PBEsol predicts that Fe7CoN2 (space group I4/mmm) has a wavenumber of the lowest-lying optical phonon at the Brillouin zone centre (negative if imaginary) of 73.18 cm⁻¹.

r²SCAN predicts that Cs2TeCl4I2 (space group I4/mmm) (at 4.5 GPa) has a wavenumber of the lowest-lying optical phonon at the Brillouin zone centre (negative if imaginary) of 32.55 cm⁻¹, a mean clamped-ion dielectric constant of 5.056 and a long-wavelength refractive index n_∞ averaged over polarisation directions of 2.249.

HSE06 gives MgSc2Pd3 (space group P4/mmm) (+1.2% uniaxial strain along [110]) a wavenumber of the lowest-lying optical phonon at the Brillouin zone centre (negative if imaginary) of 78.84 cm⁻¹.

vdW-DF-C09 gives SrCaSb (space group I4/mmm) a wavenumber of the lowest-lying optical phonon at the Brillouin zone centre (negative if imaginary) of 63.96 cm⁻¹.

HSE06 predicts that CoNi2CuAl4 (space group Pmmm) has a wavenumber of the lowest-lying optical phonon at the Brillouin zone centre (negative if imaginary) of 110.3 cm⁻¹.

r²SCAN gives Cs2SnBrCl3I2 (space group Fmm2) (+2% biaxial strain in the (100) plane) a wavenumber of the lowest-lying optical phonon at the Brillouin zone centre (negative if imaginary) of 11.20 cm⁻¹, a mean clamped-ion dielectric constant of 3.242 and a long-wavelength refractive index n_∞ averaged over polarisation directions of 1.801.

HSE06 gives TaNb2Au6 (space group R-3m) (at 2 GPa) a wavenumber of the lowest-lying optical phonon at the Brillouin zone centre (negative if imaginary) of 51.08 cm⁻¹.

MEAM (force field) predicts that Cr2Co (space group Fd-3m) (-1% biaxial strain in the (111) plane) has a wavenumber of the lowest-lying optical phonon at the Brillouin zone centre (negative if imaginary) of 389.0 cm⁻¹.